First-principles data

compound	symmetry	system	functional	remark	result
zinc blende cadmium(II) selenide	-	(1 1 0) surface, 10.8 Å film	PET-OMat-S (machine-learned potential)	-	surface formation energy 0.27 J/m2
AsCdCo	P4/nmm, no. 129	(1 0 0) surface, 8.0 Å film	GGA-PBEsol	-	surface formation energy 0.71 J/m2
Pb4Se5Sn	R-3m, no. 166	(11-20) surface, 4.4 Å film	GGA-PBE	-	average distance from each atom to its closest neighbor 2.832 Å; film thickness (nucleus to nucleus) 1.975 Å; closest atom–atom distance 2.762 Å
Hf6NiSb2	P31m, no. 157	In_{Sb} defect, 1 in 6	r²SCAN	-	mean density of states in a window of roughly ±0.4 eV centred on E_F 0.639 states/eV per atom
MoN2Ti	P63/mmc, no. 194	vanadium substituting for Mo, 1 in 8	r2SCAN+SOC	doubtful: it includes the strain energy of another functional's geometry	substitution energy E_sub -0.99 eV
CuCrTe2	P-4m2	-	rev-vdW-DF2	-	ΔH_f 0.01 eV per atom
AlCl3 (aluminum trichloride)	C2/m, no. 12	free-standing 2D crystal, 1 layer	r2SCAN+rVV10	-	ionisation energy 8.28 eV
Al2GaInO6	R3, no. 146	-	GGA-PBE	-	m_e* 0.28 m_0